* single Re atom on suspended single-layer 1T-TiS2 with one V_S in the top face, as adsorbed, bottom-side approach: r²SCAN+rVV10 (remark: this method missed its lab check) height relative to the layer mid-plane (negative below) -1.61 angstrom
* single Pd atom on a free-standing 1H-MoS2 sheet one layer thick, with one S vacancy on its upper face, stretched 6% biaxially, as adsorbed, bottom-side approach: r²SCAN+rVV10 (remark: this method missed its lab check) height relative to the layer mid-plane (negative below) -2.18 angstrom
* Ga single atom on defective free-standing 1H-WSe2 monolayer with a four-atom vacancy (1 W + 3 neighbouring Se) cut from the upper side, adsorption from the upper side, relaxed: r²SCAN+rVV10 (remark: this method missed its lab check) height relative to the layer mid-plane (negative below) 2.50 angstrom
* one Ga adatom on defective free-standing monolayer 1T-PtSe2 (one Pt vacancy), adsorption from the upper side, relaxed: r²SCAN+rVV10 (remark: this method missed its lab check) height relative to the layer mid-plane (negative below) 2.71 angstrom